Computed values

[GGA-PBEsol] Sr2PdCu (R3m): mean atomic volume = 31 Å^3/atom
[GGA-PBEsol] YLuH₄ (P4/nmm, No. 129), 2/2 superlattice: mean atomic volume = 11 Å^3/atom
[GGA-PBEsol] SrCu₂O₃ (Pmmn, No. 59), -0.5% [001] uniaxial strain: mean atomic volume = 13 Å^3/atom
[GGA-PBEsol] IGZO (R3m, No. 160), +1.5% [11̄00] uniaxial strain: mean atomic volume = 12 Å^3/atom